DFT results

Within rev-vdW-DF2, monoclinic MoO2Br2 [Cc] (remark: has imaginary modes) is found to have a d_min(Br-Mo) of 2.471 Å, a d_min(Br-O) of 3.009 Å, a d_min(Mo-O) of 1.738 Å and a minimum O-O distance of 2.708 Å.